Computed values

Within r2SCAN, MgFePt$_2$ (P4/mmm, No. 123) is found to have a colour CIELAB (L*) of 84, a colour CIELAB (a*) of -2, a colour CIELAB (b*) of 2 and a colour CIELAB (C*) of 2.
MgAgZn$_4$ (F$\bar{4}$3m, No. 216) was studied in r2SCAN, where its colour CIELAB (L*) equals 89, its colour CIELAB (a*) equals -4, its colour CIELAB (b*) equals -1 and its colour CIELAB (C*) equals 4.
Within r2SCAN, V$_5$Si (Cmmm, No. 65) is found to have a colour CIELAB (L*) of 77, a colour CIELAB (a*) of 1, a colour CIELAB (b*) of -2 and a colour CIELAB (C*) of 3.
Within r2SCAN, CaLa$_2$Cu (P4/mmm, No. 123) is found to have a colour CIELAB (L*) of 81, a colour CIELAB (a*) of 1, a colour CIELAB (b*) of 6 and a colour CIELAB (C*) of 6.
Within r2SCAN, Ni$_2$FeGa (Fm$\bar{3}$m, No. 225) is found to have a colour CIELAB (L*) of 79, a colour CIELAB (a*) of -3, a colour CIELAB (b*) of -2 and a colour CIELAB (C*) of 4.
BaMg$_6$Ag$_2$ (P4/mmm, No. 123) was studied in r2SCAN, where its colour CIELAB (L*) equals 91, its colour CIELAB (a*) equals 0.00, its colour CIELAB (b*) equals -3 and its colour CIELAB (C*) equals 3.
La$_3$Ni$_4$Ge$_4$ (Immm, No. 71) was studied in r2SCAN, where its colour CIELAB (L*) equals 71, its colour CIELAB (a*) equals 1, its colour CIELAB (b*) equals 2 and its colour CIELAB (C*) equals 3.
Within r2SCAN, CrCo$_2$Ni$_9$ (P4/mmm, No. 123) is found to have a colour CIELAB (L*) of 85, a colour CIELAB (a*) of 1, a colour CIELAB (b*) of 2 and a colour CIELAB (C*) of 2.
Within r2SCAN, Ru$_2$GaGe (Fm$\bar{3}$m, No. 225) is found to have a colour CIELAB (L*) of 70, a colour CIELAB (a*) of -4, a colour CIELAB (b*) of -11 and a colour CIELAB (C*) of 11.
Mg$_2$Zn$_{16}$Ga (R3m, No. 160) was studied in r2SCAN, where its colour CIELAB (L*) equals 92, its colour CIELAB (a*) equals -1, its colour CIELAB (b*) equals -1 and its colour CIELAB (C*) equals 1.
C40 NbSi2 (P6422) was studied in r2SCAN, where its colour CIELAB (L*) equals 77, its colour CIELAB (a*) equals -3, its colour CIELAB (b*) equals -1 and its colour CIELAB (C*) equals 3.
CaAu$_3$Ga (Pa$\bar{3}$, No. 205) was studied in r2SCAN, where its colour CIELAB (L*) equals 86, its colour CIELAB (a*) equals -2, its colour CIELAB (b*) equals 7 and its colour CIELAB (C*) equals 8.